Compound  System  Theory  Remark  +1/0 trap level above the valence band edge of amorphous Al2O3 [eV]
near-interfacial V_O defect with one F atom added, a-Al2O3 on a-SiO2  in the amorphous Al2O3, 5.2 Å away from interface 1  TASK  one site in one model; a metastable level in HSE06; the glass itself may hold the carrier; includes a wider rearrangement of the stack; the same calculation in HSE06 missed its lab check  5.37